First-principles data

NbPt₉Zn₂ (space group P4/mmm) by r²SCAN -> mean Bader effective charge QB of Nb 1.75 e, mean Bader effective charge QB of Pt -0.37 e, mean Bader effective charge QB of Zn 0.78 e
HfZrTiAl (space group I-4m2) by r²SCAN -> mean Bader effective charge QB of Hf 0.13 e, mean Bader effective charge QB of Zr 0.41 e, mean Bader effective charge QB of Ti 0.54 e, mean Bader effective charge QB of Al -1.08 e